With DFT (r2SCAN), we obtain for an O atom (bonded to 2 Ga and 1 Zn at 1.84 to 1.93 Å) in amorphous In-Ga-Zn oxide (In:Ga:Zn = 1:2:1) (defect-free, quenched sample 5) (remark: such values missed their lab check; a learned potential made the glass) a quadrupole coupling C_Q of ¹⁷O of 6.20 MHz and a field-gradient asymmetry η of 0.49.
With harmonic transition-state theory on r2SCAN+rVV10//rev-vdW-DF2, we obtain for the reaction Ru(PhEt)(chd)* + O* → Ru(cyclo[C(CH2CH2)CHCHCHCHCH])(chd)* + OH* on Ru(10-15) (PhEt: ethylbenzene, chd: 1,3-cyclohexadiene) (remark: the same calculation in rev-vdW-DF2 missed its lab check on barriers; a bond is so stretched that an adsorbate may be little more than its pieces; an adsorbate's ring lies on the surface, and has nearly left its metal) a log10 of the forward rate constant in s⁻¹ (200 °C, per site at unit coverages) of -5.2, a log10 of the forward rate constant in s⁻¹ (300 °C, per site at unit coverages) of -2.3 and a log10 of the forward rate constant in s⁻¹ (400 °C, per site at unit coverages) of -0.2.
Calculations on Pt_Ni in trigonal Al3Ni2 [P-3m1] (chemical potentials bounded by the elemental phases or spontaneous vacancy formation, competing compounds not considered) with PBEsol on r2SCAN geometries (remark: not checked against measurements) yield a solution energy (Ni-rich, Pt from bulk Pt) of -0.72 eV and a solution energy (Al-rich, Pt from bulk Pt) of -2.28 eV.
Calculations on an In atom (with a share of the trapped electrons; neighbours O at 2.07, 2.11 and 2.15 Å; nearest metal In at 2.94 Å; 3.76 Å from the defect) at an O vacancy holding one H (charge -1; as H on metal; the missing O was bonded to 3 In and 1 Zn; nearest metals In at 1.8 Å, In at 2.3 Å, Zn at 2.7 Å, In at 3.7 Å and In at 3.8 Å) in amorphous In-Zn oxide (In:Zn = 2:1) with HSE06 on r2SCAN geometries (remark: such values missed their lab check, which had only other elements; a learned potential made the glass; it may ionize in a larger cell; metals trap two of the electrons, and in HSE06 such forms are almost never as stable as charge +1) yield a quadrupole coupling C_Q of ¹¹⁵In of -215 MHz and a field-gradient asymmetry η of 0.69.
Calculations on vacancy-compensated Sr-doped Pca2₁ Hf0.5Zr0.5O2, Sr on 3.12% of cation sites and vacancies on 1.56% of O sites (ε = -2% (biaxial), (001) film, Zr16Hf15SrO63 SQS supercell, uniform P reversal, spacer and polar layers trading places) with r2SCAN+rVV10 yield a mean travel of the anions relative to the cations of 0.565 Å and an effective charge of an anion over its travel of -2.04 e.
With HSE06 on r2SCAN geometries, we obtain for an In atom (bonded to 6 O; 3.82 Å from the defect) at interstitial H (charge -1; as a hydroxyl; nearest metals Zn at 2.4 Å, Ga at 2.6 Å, In at 2.7 Å, In at 2.8 Å and Ga at 3.0 Å) in In-Ga-Zn oxide (amorphous, 2:3:1 metal atomic ratio) (remark: such values missed their lab check, which had only other elements; a learned potential made the glass; it may ionize in a larger cell; metals trap two of the electrons, and in HSE06 such forms are almost never as stable as charge +1) a quadrupole coupling C_Q of ¹¹⁵In of -94 MHz.
Calculations on the band of the umbrella of CH3 bonded to O (3 modes per cell) at the reacting site after the step O-H* + Si(nPr)(OMe)3 → O-Si(OMe)3* + C3H8 on a-SiO2 with 4.1 surface OH sites per nm² (1.5 nm² supercell) with rev-vdW-DF2 (remark: not checked against measurements; one small patch, and a learned potential made the glass; the product may have lower forms) yield an infrared intensity (per cell, field normal to the surface) of 2.6 km/mol.
With LAK on r2SCAN geometries, we obtain for an O atom (bonded to 1 In, 1 Ga and 1 Zn; 3.83 Å from the defect) at an O vacancy holding one H (charge +1; as H on metal; the missing O was bonded to 1 Ga and 3 Zn; nearest metals Ga at 1.8 Å, Zn at 2.1 Å, Zn at 2.4 Å, Zn at 2.5 Å and In at 3.2 Å) in In-Ga-Zn oxide (amorphous, 3:2:1 metal atomic ratio) (remark: such values missed their lab check; a learned potential made the glass) a quadrupole coupling C_Q of ¹⁷O of 4.57 MHz.
Calculations on Li-for-Mo substitution in amorphous MoN (site average) with PBEsol on r2SCAN geometries (remark: not checked against measurements; a learned potential made the glass; only 1 site gave a value; sites were chosen for an easy hop of the host's atom) yield a binding energy to a neighbouring Mo vacancy (positive if they attract) of 0.06 eV.
With RPBE//r2SCAN+rVV10, we obtain for the reaction H2O → OH* + H* (dissociative adsorption) on unpassivated monoclinic WO3(001) surface (surface cell area 1.08 nm²) (remark: r2SCAN+rVV10 missed its lab check on barriers) an activation barrier (from the adsorbed state) of 1.27 eV, a transition-state energy (relative to the separated reactants) of 0.89 eV, a reverse barrier of -0.06 eV and an overall barrier (largest rise from any state to a later one) of 1.33 eV.
Calculations on a Ta_Zr-La_Zr pair in m-zirconia (charge -1, spin 1/2, about C1 symmetry, nucleus: O with 3 Zr at 2.09 to 2.36 Å, 1 Ta at 2.23 Å and 1 O at 2.39 Å, 2.23 Å from the atom with the most spin) with hybrid DFT (HSE06) yield an isotropic ¹⁷O hyperfine coupling a of 0.29 MHz, an axial ¹⁷O hyperfine coupling b (A∥ = a + 2b) of -3.29 MHz, a net spin on the atom (in its Voronoi cell) of 0.035 electrons and a net p spin on the atom (in its PAW sphere) of 0.005 electrons.
With hybrid DFT (HSE06), we obtain for a Sc_Si-Al_Si pair in 4H-silicon carbide (4H polytype, charge -1, spin 1/2, on the hexagonal site of Si and the quasi-cubic site of Si, about Cs symmetry, nucleus: Si with 4 C at 1.87 to 1.89 Å, 4.5 Å from the atom with the most spin, mean of 2 alike) a net spin on the atom (in its Voronoi cell) of 0.009 electrons, a net s spin on the atom (in its PAW sphere) of 0.001 electrons, a net p spin on the atom (in its PAW sphere) of 0.005 electrons and a net d spin on the atom (in its PAW sphere) of 0.002 electrons.
With r2SCAN+rVV10, we obtain for the reaction Si-H* + La(iPrCp)3 → Si-La(iPrCp)2* + iPrCpH (ligand exchange on a hydrogen-ended surface) on Si(100)-2×1 slab with the dangling bond of every dimer atom saturated by one H (1.18 nm² surface cell) a change in the cell's outward dipole (after the step, with any gaseous product gone, from the surface before the step) of 0.46 e Å.
Calculations on gaseous BHEt2 (name: diethylborane) with binary-encounter-Bethe (BEB) theory on Hartree-Fock orbitals with an ωB97M-V threshold (remark: this method missed its lab check) yield a peak total electron-impact ionization cross section of 13.4 Å².
Calculations on the protolytic elimination of CH4 from Ga(CH3)2(OH) + H2O to form Ga(CH3)(OH)2 in the gas phase with transition-state theory with Eckart tunneling on PBE0-D3(BJ)//ωB97X-D3(BJ) (remark: the same calculation in ωB97M-V missed its lab check on rates) yield a log10 of the rate constant in cm³ molecule⁻¹ s⁻¹ (100 °C, high-pressure limit) of -20.2, a log10 of the rate constant in cm³ molecule⁻¹ s⁻¹ (200 °C, high-pressure limit) of -18.9, a log10 of the rate constant in cm³ molecule⁻¹ s⁻¹ (300 °C, high-pressure limit) of -17.9 and a log10 of the rate constant in cm³ molecule⁻¹ s⁻¹ (400 °C, high-pressure limit) of -17.2.
Calculations on Y,V-codoped polar orthorhombic HfO2 (Pca2₁) with 9.38% Y and 9.38% V on the cation sites (stress-free, one SQS (Hf26Y3V3O64), homogeneous switching, polar layers become spacers and spacers become polar) with DFT (r2SCAN) (remark: not checked against measurements; another path to the same state is lower) yield a switching barrier of 29.7 meV per formula unit.